Computed values

monoclinic (P21/c) ZrO2 with Ce on 6.25% of the cation sites, clamped to the polar phase's (001) plane at -3% biaxial strain, in its own lowest orientation, one quasi-random Zr30Ce2O64 cell
functional: HSE06 on r2SCAN+rVV10 geometries
remark: not checked against measurements; the monoclinic phase is strongly distorted
theoretical band gap E_g (counting any defect levels): 4.43 eV

polar orthorhombic (Pca21) ZrO2 with La on 6.25% of the cation sites and Nb on 6.25% of the cation sites, stress-free, one quasi-random Zr28La2Nb2O64 cell
functional: r2SCAN+rVV10
remark: not checked against measurements
theoretical band gap E_g (counting any defect levels): 3.54 eV